DFT results

compound & case & method & remark & E$_{B}$(O 1s) − ⟨E$_{B}$(O 1s, defect-free film)⟩ [eV] \\
\hline
non-crystalline In–Ga–Zn oxide with [In]:[Ga]:[Zn] = 2:1:3 & O atom (neighbours Zn at 1.85 Å (which has 4 O), Zn at 1.94 Å (5 O), In at 2.16 Å (4 O); 3.3 Å from the defect) at an O vacancy holding one H (charge -1; as H on metal; the missing O was bonded to 3 In; nearest metals In at 2.1 Å, In at 2.6 Å, In at 2.6 Å, Ga at 2.6 Å and Ga at 3.1 Å) & HSE06 ΔSCF on r2SCAN geometries & not checked against measurements; a learned potential made the glass; the structure isn't a minimum in HSE06; it may ionize in a larger cell; metals trap two of the electrons, and in HSE06 such forms are almost never as stable as charge +1; without the cell's charged background, about 0.2 eV higher per unit of positive charge & -0.95 \\